First-principles data

Task: estimate the DFT-PBEsol result for the (11-20) face of trigonal Pr2O2S (praseodymium oxysulphide) in P-3m1 (3.9 Å film).
Answer: vacuum work function 2.72 eV

Task: estimate the MS-PBEl result for tetragonal Rh1 W1(110) in P4/mmm (9.7 Å film).
Answer: vacuum work function 4.48 eV

Q: What does HSE06+D3(BJ) give for a two-dimensional crystal of hexagonal As1 Cl1 Te1 in P6_3mc (3 layers) (remark: doubtful)?
A: The vacuum work function is 7.76 eV.

Task: estimate the DFT-PBEsol result for orthorhombic Au6 Bi1 Sn3(100) in Cmc2_1 (9.3 Å film).
Answer: vacuum work function 4.17 eV

Q: What does SCAN+rVV10 give for monoclinic Hf3 Se4(001) in C2/m (11.8 Å film)?
A: The vacuum work function is 4.70 eV.

Task: estimate the hybrid DFT (HSE06) result for a (001)-cut slab of Au1 Cu1 In1 (about 14 Å thick (on the ordered crystal's own axes), with Al for the outermost In) (remark: doubtful).
Answer: vacuum work function 4.52 eV

Task: estimate the hybrid DFT (HSE06) result for tetragonal La1 Mg2 Zn4(100) in I4/mmm (10.4 Å film).
Answer: vacuum work function 4.06 eV

Task: estimate the PBEsol+SOC result for trigonal Ba1 Mn1 O6 Pt1(11-20) in P312 (7.7 Å film) (remark: doubtful).
Answer: vacuum work function 5.61 eV

Task: estimate the HISS result for tetragonal Al1 In2 Sc5(100) in I4/mmm (8.9 Å film).
Answer: vacuum work function 3.55 eV

Q: What does rev-vdW-DF2 give for a sheet of WMo2ReSe8 in Pm (3 layers)?
A: The vacuum work function is 3.95 eV.

Task: estimate the DFT-PBEsol result for the (010) surface of Mn6Ga5Al in Cmmm (5.7 Å film).
Answer: vacuum work function 4.62 eV

Q: What does r2SCAN+rVV10 give for cubic Cr1 Mo1 V2(110) in Fm-3m (10.5 Å film)?
A: The vacuum work function is 4.82 eV.